Task: estimate the r2SCAN+rVV10+SOC result for LaYPd5Ga2 (space group #123).
Answer: near-Fermi-level density of states (DOS, window half-width ≈ 0.4 eV) 0.474 states/eV per atom

Task: estimate the DFT-PBEsol result for a substitutional Ba impurity at the Rb site (Ba_{Rb}) in Rb2LiAlH6 (space group #225) (site fraction 1/8).
Answer: theoretical width of the largest electronic gap close to EF 2.097 eV and theoretical E_LUMO − E_HOMO 0.000 eV